DFT results

Pb₃WO₅I₂ (space group Cmcm, no. 63) by r²SCAN -> ρ 8.06 g/cm³, formation energy with respect to competing phases 25 meV per atom, energy of cohesion 4.58 eV atom⁻¹
Rb₂AgIrF₆ (space group Fm-3m, no. 225) by DD-r²SCANH with spin-orbit coupling -> calculated E_g 5.85 eV
SrCaBr4 (space group P2/c) by optB86b-vdW -> average volume per atom 34.3 Å³/atom
LiCr(BF₄)F₂ (space group P-1, no. 2) by r²SCAN+U -> magnetic moment 0.00 μB per atom
LuPt (space group Pnma) by r²SCAN -> shear elastic modulus 37 GPa, modulus of elasticity in tension 100 GPa
LiBaBr3 (space group Pm-3m) by r²SCAN+rVV10 -> ρ 4.72 g/cm³, energy of cohesion 3.80 eV atom⁻¹
Ca₃Mn₂N₂F₄ (space group Pmmn, no. 59) by r²SCAN -> calculated E_g 1.04 eV
TlF (space group Pbcm, no. 57) by r²SCAN+rVV10 -> calculated E_g 3.11 eV
PmLuO₃ (space group Cm, no. 8) by HSE (remark: 4f levels left out) -> calculated E_g 5.19 eV
Cs₁₀Pd₃Pt₂ (space group Immm, no. 71) by GGA-PBE -> magnetic moment 0.00 μB per atom
SrCrP₂O₇ (space group P2₁/c, no. 14) by r²SCAN+U -> formation energy per atom -2.75 eV atom⁻¹
ordered Ga₁.₅Al₁.₅O₃N (space group R-3m, no. 166) by r²SCAN -> ρ 5.12 g/cm³, formation energy with respect to competing phases 124 meV per atom, energy of cohesion 5.49 eV atom⁻¹